Compound  Symmetry  Functional  Result
ZrNbCo  Ima2  r²SCAN  shortest Co–Co distance 2.61 Å; NN Nb–Co separation 2.62 Å; NN Zr–Co separation 2.66 Å
VMoMnFeAl  R3m  r²SCAN  average Bader volume of V 11.4 Å³; average Bader volume of Mo 18.4 Å³; average Bader volume of Mn 14.0 Å³; average Bader volume of Fe 14.6 Å³; average Bader volume of Al 10.2 Å³
Yb(BH$_{4}$)$_{2}$  Fddd  HSE  calculated smallest direct band-gap energy E$_{g}$,dir 2.75 eV; calculated energy gap including spin-orbit interaction 2.14 eV; calculated spin-orbit-corrected direct band-gap energy 2.14 eV
MoI3  P63/mcm  r²SCAN+U+rVV10  electron mass m* in the basal (ab) plane 2.6 m_0; electron effective mass along c 0.73 m_0
Rb$_{5}$Li$_{6}$B$_{11}$O$_{22}$  C2  HSE  calculated energy gap 6.09 eV
Y$_{2}$InAs  R-3m  r²SCAN+rVV10  bare intraband plasma frequency ħω_p 3.99 eV; smallest principal Drude plasma energy ħω_p 3.25 eV; lowest plasmon excitation energy 13.98 eV; solar energy absorption of an opaque layer 55 %; visible transmittance T$_{vis}$ at a film thickness of 10 nm 34 %; hyperbolic bandwidth 0.00 eV
Y$_{4}$RhIn  C2/c  r²SCAN  unscreened plasma frequency 1.98 eV; rms electron group velocity at E$_{F}$ 2.35 ×10⁵ m/s; ρ$_{0}$ × λ 31.6 ×10⁻¹⁶ Ω m²; minimum plasma frequency 1.80 eV; largest intraband plasma frequency 2.27 eV; product of bulk resistivity and mean free path (ρ$_{0λ}$) along the optimal axis 24.5 ×10⁻¹⁶ Ω m²
Y2Zn12Ga5  R-3m  r²SCAN  average Bader volume of Y 16.5 Å³; average Bader volume of Zn 15.8 Å³; average Bader volume of Ga 17.4 Å³
spinel Ho$_{2}$CdS$_{4}$  -  r²SCAN+rVV10  elastic constant C$_{11}$ 93.5 GPa; elastic constant C$_{12}$ 62.0 GPa; elastic constant C$_{44}$ 31.6 GPa
C$_{5}$H$_{12}$ClN$_{3}$O$_{2}$  P2$_{1}$  r²SCAN+rVV10 shifted to the HSE06 gap  refractive index at 589 nm at 38° to the c axis 1.59; refractive index for 589 nm light polarised at an angle of 31° to the a-axis 1.66; refractive index along the b axis at 589 nm 1.72
Ra2GdSbO6  Fm-3m  r²SCAN  mean Bader charge on radium atoms 1.61 e; mean Bader charge on gadolinium atoms 2.13 e; mean Bader charge on antimony atoms 3.01 e; mean Bader charge on oxygen atoms -1.40 e
TbZn$_{3}$As$_{3}$  P6$_{3}$/mmc  r²SCAN  mean atomic volume 21.4 Å³/atom